Calculated properties

1. wurtzite AlN (P63mc), Ga on Al's site next to S on N's site, charge 0, spin 1/2, about Cs symmetry, nucleus: N with 3 Al at 1.85 to 1.89 Å and 1 Ga at 1.96 Å, 1.96 Å from the atom with the most spin, mean of 2 alike: r2SCAN on HSE06 geometries e²Qq/h (¹⁴N) 0.98 MHz, site spin magnetisation (Voronoi-cell integration) 0.094 electrons
2. h-boron nitride, missing N atom complexed with a Be-for-B substitution (v<sub>N</sub>–Be<sub>B</sub>), at the measured lattice, charge -1, spin 1/2, about C2v symmetry, nucleus: N with 3 B at 1.44 to 1.45 Å, 4.09 Å from the atom with the most spin, mean of 2 alike: r2SCAN on HSE06 geometries e²Qq/h (¹⁴N) -0.07 MHz, site spin magnetisation (Voronoi-cell integration) 0.008 electrons
3. wurtzite gallium nitride, Li-for-Ga substitution complexed with a F-for-N substitution (Li<sub>Ga</sub>–F<sub>N</sub>), charge +1, spin 1/2, about Cs symmetry, nucleus: N with 3 Ga at 1.94 to 1.95 Å and 1 Li at 2.37 Å, with the most spin: r2SCAN on HSE06 geometries e²Qq/h (¹⁴N) 3.48 MHz, site spin magnetisation (Voronoi-cell integration) 0.672 electrons
4. argutite (germania), N-for-O substitution complexed with a N-for-O substitution (N<sub>O</sub>–N<sub>O</sub>), charge +1, spin 1/2, about C1 symmetry, nucleus: N with 1 N at 1.44 Å and 2 Ge at 1.92 to 1.93 Å, part of the defect and with the most spin: r2SCAN on HSE06 geometries (remark: this charge is never the stable one) e²Qq/h (¹⁴N) -4.44 MHz, site spin magnetisation (Voronoi-cell integration) 0.689 electrons
5. beta-silicon nitride, Ti-for-Si substitution complexed with a Si antisite on the N site (Ti<sub>Si</sub>–Si<sub>N</sub>), charge 0, spin 1/2, on the N site with 3 Si at a mean 1.73 Å, about Cs symmetry, nucleus: N with 3 Si at 1.75 to 1.85 Å and 1 Ti at 2.35 Å, 2.35 Å from the atom with the most spin: r2SCAN on HSE06 geometries e²Qq/h (¹⁴N) -1.15 MHz, site spin magnetisation (Voronoi-cell integration) 0.009 electrons
6. sinoite (disilicon dinitride oxide), N antisite on the O site complexed with a C-for-N substitution (N<sub>O</sub>–C<sub>N</sub>), charge -1, spin 1/2, about C1 symmetry, nucleus: N with 3 Si at 1.72 to 1.73 Å, 2.87 Å from the atom with the most spin: r2SCAN on HSE06 geometries e²Qq/h (¹⁴N) -2.13 MHz, site spin magnetisation (Voronoi-cell integration) 0.022 electrons
7. monoclinic ZrO2 (P21/c), N on O's site next to Ta on Zr's site, charge +1, spin 1/2, on the O site with 3 Zr at a mean 2.09 Å, about C1 symmetry, nucleus: N with 1 Ta at 2.03 Å and 2 Zr at 2.18 to 2.25 Å, part of the defect and with the most spin: r2SCAN on HSE06 geometries (remark: this charge is never the stable one) e²Qq/h (¹⁴N) 6.04 MHz, site spin magnetisation (Voronoi-cell integration) 0.817 electrons
8. anatase titanium dioxide, N-for-O substitution complexed with a N-for-O substitution (N<sub>O</sub>–N<sub>O</sub>), charge -1, spin 1/2, about C1 symmetry, nucleus: N with 3 Ti at 1.96 to 2.05 Å, part of the defect and with the most spin: r2SCAN on HSE06 geometries (remark: this charge is never the stable one) e²Qq/h (¹⁴N) 5.42 MHz, site spin magnetisation (Voronoi-cell integration) 0.740 electrons
9. HZO (Pc), N-for-O substitution complexed with a La-for-Zr substitution (N<sub>O</sub>–La<sub>Zr</sub>), polar orthorhombic phase, Hf and Zr in alternate (001) planes, charge +1, spin 1/2, on the O site with 2 Hf and 2 Zr at a mean 2.19 Å, about C1 symmetry, nucleus: N with 1 O at 1.35 Å, 1 Hf at 2.14 Å, 1 Zr at 2.17 Å and 1 La at 2.67 Å, part of the defect and with the most spin: r2SCAN on HSE06 geometries e²Qq/h (¹⁴N) -6.09 MHz, site spin magnetisation (Voronoi-cell integration) 0.653 electrons
10. IGZO (P2/m), N-for-O substitution complexed with a N-for-O substitution (N<sub>O</sub>–N<sub>O</sub>), Ga and Zn ordered in rows, charge +1, spin 1/2, on the O site with 2 Ga and 2 Zn at a mean 1.99 Å and the O site with 2 Ga and 2 Zn at a mean 1.99 Å, about C2h symmetry, nucleus: N with 1 N at 1.39 Å, 1 Ga at 1.85 Å and 2 Zn at 2.27 to 2.29 Å, part of the defect and with the most spin, mean of 2 alike: DD-PBE0 on HSE06 geometries (remark: the sign means little, as η is near 1) e²Qq/h (¹⁴N) -3.33 MHz